DFT results

crystal & space group & case & functional & remark & result \\
\hline
clean Si(001)-(2×1) surface with one Sn substituted just below the reaction site & - & reaction AsH3(g) → AsH2* + H* (dissociative adsorption) at the two atoms of one dimer (bare Si and bare Si), 2.36 nm² cell & transition-state theory on r2SCAN+rVV10 & this method missed its lab check on barriers & log10 of the rate in s⁻¹ per unoccupied site for gas-phase reactant at 1 Torr crossing the barrier at 600 °C 4.4; log10 of the rate in s⁻¹ per unoccupied site for gas-phase reactant at 1 Torr crossing the barrier at 800 °C 4.1; log10 of the rate in s⁻¹ per unoccupied site for gas-phase reactant at 1 Torr crossing the barrier at 1000 °C 3.9 \\
amorphous SiO2 with 4.1 OH per nm² & - & surface O atom (bonded to Si, and to Ta of the adsorbate; 0.4 Å below the adsorbate-free surface's top heavy atom) beside reacted Ta(NMe2)5 (turned into C10H31N5Ta (with H from the slab, on O)), coverage 0.69 per nm² & PBEsol ΔSCF on r2SCAN+rVV10 geometries & its lab check passed, but had no case like this; one small patch, and a learned potential made the glass; the surface is metastable, as it has a lower form; other products may be lower & O 1s XPS binding energy referred to the vacuum level of the surface before adsorption and calibrated to a single measured peak 536.15 eV; XPS chemical shift of O 1s from the substrate component -2.01 eV \\
an O vacancy holding one H in amorphous In-Ga oxide (In:Ga = 2:1) & - & mean over 3 sites with 1 In + 2 Ga around the site & DFT-HSE06 & a learned potential made the glass; not checked against measurements; leaves out levels buried in the valence band; some of its traps are shallow in r2SCAN, and may ionise in a larger cell & filled KS defect level referenced to the conduction-band minimum, charge -1 -0.81 eV \\
CoAl & Pm-3m & free-standing 1.4 nm thick (110) film, 7 atomic layers, 300 K, current along [1-10] & r2SCAN on rescaled PBEsol geometries & not checked against measurements & ballistic conductance per unit width 6.75 G₀/nm; ballistic conductance normalised to cross-sectional area 0.374 ×10¹⁵ S/m²; (G$_{bal}$/A)/(G$_{bal}$/A)_bulk 0.987; bulk-normalized conductivity (CRTA, same τ as bulk) 0.832 \\
Al-for-Ti substitution at the (011) twin boundary of C54-TiSi$_{2}$ & - & 0.88 solute atoms per nm², with a the shortest axis and c the longest & PBEsol + Landauer transport & the same calculation in r2SCAN missed its lab check on pure metals' clean boundaries; may not be converged & solute-induced increase in specific grain boundary resistance 0.259 fΩ m²; areal resistance 1.04 fΩ m²; mean electron reflectance 38.9 %; specific Landauer conductance (per unit area) 0.3734 ×10¹⁵ S/m² \\
surface reaction MoCl$_{2}$_ads → MoCl_ads + Cl_ads on single-crystal Mo(111) & - & - & harmonic transition-state theory on rev-vdW-DF2 & this method missed its lab check on barriers & log10 k$_{fwd}$ (s⁻¹) at 200 °C 10.2; log10 k$_{fwd}$ (s⁻¹) at 300 °C 10.7; log10 k$_{fwd}$ (s⁻¹) at 400 °C 11.0; log10 of the backward rate constant in site⁻¹ s⁻¹ at 300 °C and unit coverages 9.9 \\
amorphous InGaZnO4 of low density (4.75 g/cm³) & - & Ga atom (bonded to 4 O; 3.82 Å from the defect) at an O vacancy (charge 0; the missing O was bonded to 1 In and 2 Ga; nearest metals Ga at 1.5 Å, In at 1.9 Å, Ga at 2.7 Å, Zn at 3.2 Å and Zn at 3.3 Å) & DFT-r2SCAN & not checked against measurements; a learned potential made the glass; with the core hole its sign may differ & initial-state chemical shift of the Ga 1s binding energy from its mean in the defect-free film -0.33 eV; initial-state gallium 1s core-electron binding energy minus that of the same atom without the defect -0.17 eV \\
reaction dmbd* → CH3C(CH2)C(CH2)CH2* + H* on Ru(10-15) & - & dmbd: 2,3-dimethylbutadiene & rev-vdW-DF2 & not checked against measurements & reaction energy for separately adsorbed reactants and products -0.21 eV \\
fluorinated (110) surface of rutile SnO$_{2}$, with initial terminal and bridging F coverages of 4.7 and 4.7 nm⁻², respectively, after substituting 2 F for each of 1.6 O per nm² & - & 1.29 nm² cell & RPBE//r2SCAN+rVV10 & a rebuilt layer, which a real surface needn't reach; sensitive to the slab's thickness & E$_{vac}$(modified) − E$_{vac}$(unmodified), each relative to the potential deep in the slab -0.38 eV \\
gas-phase negative ion formation via e⁻ + WFCl$_{5}$ → WCl$_{5}$⁻ + F & - & - & ωB97M-V//ωB97X-D3(BJ) & not checked against measurements; far from the other functionals & reaction threshold energy from thermochemistry at 0 K 0.00 eV \\
W on Ga's site near the interface of amorphous Al2O3 on amorphous InGaZnO4 & - & 2.4 Å into the amorphous InGaZnO4 from interface 1 & DFT-r2SCAN & one site in one model; one charge is only metastable; the glass itself may hold the carrier; the same calculation in HSE06 missed its lab check & +3/+2 CTL referenced to the VBM of amorphous InGaZnO$_{4}$ 2.09 eV \\
La_Hf point defect in a-HfO$_{2}$ sandwiched by Pt(111) contacts & - & 2.6 Å from the electrode's outer plane at interface 1, at a site bonded to 6 O, 9.9×10¹³ per cm² & DFT-r2SCAN & one site in one model; includes another atom's leaving its site; includes a wider rearrangement of the stack; another form of the defect shifts it differently; only its sign was checked against measurements & change in n-type Schottky barrier height, ΔSBH_n (positive with rising EWF) -0.03 eV \\
initially clean Ir(111) after adsorption of 5.2 I atoms per nm² & - & reaction I(g) → I(surface), 0.76 nm² cell & r2SCAN+rVV10 & this method missed its lab check & avg. reaction energy, zero to current coverage -3.18 eV \\
oxygen interstitial (O_i) in a-In-Ga-Zn-O with In:Ga:Zn = 3:2:1 & - & at a site where it rests at charge 0 as a peroxide ion, with O bonded to Ga at 1.91 Å, In at 2.16 Å, and O bonded to Zn at 1.98 Å, Ga at 2.01 Å & HISS & a learned potential made the glass; not checked against measurements, and a related check on crystals missed; a single hole may be bound too weakly; one site in one model & (0/1−) charge transition level below the CBM 0.56 eV; (1−/2−) charge transition level below the CBM 1.99 eV; (0/1−) charge transition level above the VBM 2.84 eV; (1−/2−) charge transition level above the VBM 1.41 eV \\
P21/c ZrO$_{2}$ with 6.25% of the cations replaced by Si & - & clamped to the polar phase's (111) plane at +2% biaxial strain, in its own lowest orientation, one quasi-random Zr30Si2O64 cell & DFT-PBEsol & not checked against measurements & calculated E$_{g}$ (counting any defect levels) 3.66 eV \\
elementary step SiHF$_{2}$* → SiHF* + F* on Si-terminated MoSi$_{2}$(10-11) (hexagonal phase) & - & - & optB88-vdW//rev-vdW-DF2 & not checked against measurements; the surface itself rearranges; a pose with a barely broken bond is lower & reaction energy for separately adsorbed reactants and products -0.20 eV \\
H interstitial in an o-phase Hf$_{0.5}$Zr$_{0.5}$O$_{2}$ MIM capacitor (W(001) electrodes) & - & 3.0 Å inside the electrode from interface 1, 7.5×10¹³ per cm² & DFT-HSE06 & one site in one model & Q$_{Bader}$(H) -0.58 e \\
β-Si$_{3}$N$_{4}$(0001) surface terminated with 6.0 NH$_{2}$ and 6.0 NH per nm² & - & band of the scissor of NH2 bonded to Mo and Si (one mode per cell) at the reacting site after the step Mo(CO)6 → Mo(CO)5* + CO, 1.5 nm² cell & DFT-PBEsol & not checked against measurements; the product may have lower forms & IR intensity per cell with the field normal to the surface 0.9 km/mol \\
clean RuAl(110) slab & - & N atom (bonded to H, and to Al and 2 Ru of the surface) of intact adsorbed NH, coverage 1.00 per nm² & r2SCAN ΔSCF on r2SCAN+rVV10 geometries & not checked against measurements & N 1s CLS relative to N coordinated to 3 H in an isolated NH$_{3}$ molecule, with the pre-adsorption surface work function added -3.67 eV; nitrogen 1s chemical shift (initial-state part, relative to nitrogen bonded to 3 H in NH$_{3}$ vapour, after adding the work function of the surface without adsorbates) 1.56 eV; core-hole screening part of ΔE$_{B}$(N 1s) relative to N coordinated by 3 H in NH$_{3}$(g), with the adsorbate-free work function Φ added -5.23 eV \\
2H-WS$_{2}$ (P63/mmc) with a substitutional Br_S density of 3.7×10²⁰ cm⁻³ (1% of the S sublattice) & - & bulk layered crystal, periodic array of neutral dopants, at the undoped r2SCAN+rVV10 lattice & r2SCAN+rVV10 & not checked against measurements & mean Δa/a$_{0}$ (free cell) 0.031 %; c-axis strain ε$_{c}$ for an unconstrained cell 0.080 %; in-plane lattice strain (⊥ c) on relaxing the cell 0.006 %; relative change in lattice parameter per unit dopant concentration 0.83 Å^3; calculated band gap change due to dopant-induced lattice strain alone 0.004 eV \\
gaseous Mo(EtCp)(CO)(NO)⁺ & - & cation of: carbonyl(ethylcyclopentadienyl)(nitrosyl)molybdenum & ωB97M-V//ωB97X-D3(BJ) & - & ground state multiplicity M 2 \\
am-Ga$_{2}$O$_{3}$ & - & Ga atom (bonded to 5 O; 4.00 Å from the defect) at interstitial H (charge -1; as H on metal; nearest metals Ga at 1.6 Å, Ga at 2.5 Å, Ga at 2.6 Å, Ga at 2.8 Å and Ga at 3.7 Å) & DFT-r2SCAN & such values missed their lab check; a learned potential made the glass; usually not the lowest form at this charge; includes a lasting rearrangement of the glass & C_Q(⁷¹Ga) 18.3 MHz; quadrupole asymmetry parameter η 0.77 \\
substitutional S at the Al site 2.1 Å below the Al/Ni-terminated NiAl(110) surface & - & - & r2SCAN+rVV10 on rescaled rev-vdW-DF2 geometries & the same calculation in rev-vdW-DF2 missed its lab check on pure metals & substitution energy of S for Al (S referenced to gas-phase H$_{2}$S minus H$_{2}$, Al to solid Al) 2.42 eV; energy change on moving the impurity to this site from an equivalent site 4.2 Å below the surface -0.39 eV \\
ordered PbZr$_{0.5}$Ti$_{0.5}$O$_{3}$ & R3m, #160 & tungsten interstitial & DFT-HSE06 & - & nearest-neighbour distance d$_{NN}$ of W (neighbour: O), charge -2 2.13 Å \\
TiN & - & diffusion of interstitial carbon, path: the lowest for long-range travel & DFT-r2SCAN & not checked against measurements & E$_{m}$ 1.91 eV; volume of migration, defined as +∂E$_{m}$/∂p -1.7 Å^3; dE_m/dε for in-plane biaxial strain, (001) plane (ε > 0 in tension, min. over orientations) 33 meV/%; strain derivative of the migration barrier for biaxial strain in the (001) plane (tensile positive), maximum over orientations 56 meV/%; minimum strain derivative of the migration barrier over orientations, uniaxial stress along [100] (tensile strain positive) 14 meV/%; (∂E$_{m}$/∂ε)_max over orientations, uniaxial stress along [100], tension positive 33 meV/% \\
the gas-phase reaction TaF4(OEt) → TaHF4 + MeCHO & - & - & r2SCAN-D4//PBE0-D3(BJ) & not checked against measurements; the saddle lies below the separated products & one-step activation enthalpy at 298 K 185.5 kJ/mol \\
the gas-phase reaction BH3(NMe3) → BH3 + NMe3 & - & - & ωB97M(2)//PBE0-D3(BJ) & this method missed its lab check & DH_298 (bond dissociation enthalpy) 158.7 kJ/mol \\
the gas-phase dissociative electron attachment e⁻ + SiMe3(NHMe) → SiMe2(NHMe)⁻ + CH3 & - & - & ωB97M-V//ωB97X-D3(BJ) & not checked against measurements & reaction threshold energy from thermochemistry at 0 K 3.13 eV \\
Al$_{0.25}$Ga$_{0.75}$N/Si$_{3}$N$_{4}$ heterostructure formed on the polar surfaces of Al$_{0.25}$Ga$_{0.75}$N & - & N atom (bonded to 1 N at 1.61 Å and 3 Si at 1.74 to 1.99 Å; 1.6 Å from the defect's centre; 4.7 Å into the amorphous Si3N4 from the interface at the metal face (0001) of Al0.25Ga0.75N) at an N dangling bond (backed by two Si) (charge +1; 3.5 Å into the amorphous Si3N4 from the interface at the metal face (0001) of Al0.25Ga0.75N) in a stack & HSE06 ΔSCF & atoms' shifts narrowly missed their lab check; one small model of the interface; includes this model's interface dipole & N 1s core-level shift relative to the mean binding energy inside defect-free Al$_{0.25}$Ga$_{0.75}$N 3.02 eV \\
4H-SiC (P63mc) with Al on 2.08% of the C sites (1.0×10²¹ cm⁻³) & - & periodic array of neutral dopants, site beside 4 Si (hexagonal), at the undoped r2SCAN lattice, site symmetry 3m, no spin-orbit coupling & LAK on r2SCAN geometries & not checked against measurements; another form is close in energy, and other methods may prefer it; the valence band edge is ill-defined & doping-induced valence-band-edge shift ΔE$_{v}$ for the lowest split component (majority spin) -0.201 eV; majority-spin spectral weight of the lowest VBM sublevel 72 %; doping-induced shift of the second-lowest level of the split valence band edge (majority spin) 0.958 eV; majority-spin spectral weight of the second-lowest level of the split valence band edge 22 % \\
amorphous WO$_{3}$ with 4.1 OH/nm² (model of the native oxide on W) & - & reaction MoCl5 → MoCl4* + Cl* at a full inhibitor layer of butylphosphonic acid (bound by BuPO3H2 + OH* → PC4H10O3* + H2O; 1.4 per nm²), less one molecule per cell,, 1.46 nm² cell & optB88-vdW//r2SCAN+rVV10 & not checked against measurements; an unconfirmed saddle; one patch of a glass that a learned potential made & E$_{TS}$ − E(separated reactants) -1.00 eV; activation barrier from the adsorbed state 0.02 eV; transition-state energy difference between the inhibited and uninhibited surfaces (inhibited − uninhibited, each at its best site) -0.18 eV \\
(Sc, H) co-doped rutile TiO$_{2}$ (2 Ti-site Sc and 2 interstitial H in 8 f.u.) & - & lowest arrangement found, stress-free, space group P1, the ideal rutile cell's axes a ≤ b & r2SCAN+rVV10 & not checked against measurements & a-axis length 4.571 Å; b 4.764 Å; unit-cell edge length c 3.022 Å; cell volume divided by the number of formula units 32.90 Å^3; maximum deviation of the cell angles from 90° 0.4 deg \\